First-principles data

O vacancy in the vicinity of the a-SiO2/a-Hf0.5Zr0.5O2 interface (layer: amorphous SiO2, distance from interface 1: 3.1 Å, bonded atoms: 2 Si) was studied in TASK (remark: one site in one model; not converged with the cell's size; the same calculation in HSE06 missed its lab check), where its defect level (+2/0) above EV of a-Hf0.5Zr0.5O2 equals 2.38 eV.